First-principles data

Formula  Space group  Case  Theory  Computed band gap [eV]  experiment
GeSnO3  Amm2  -  DFT (PBE)  1.00  -
Mg3P2  Pn-3m  +1.5% biaxial strain in the (111) plane, other dimensions held  HSE06@PBE  1.74  unstrained Mg3P2 (Ia-3): band gap = 1.6 eV (approximate value)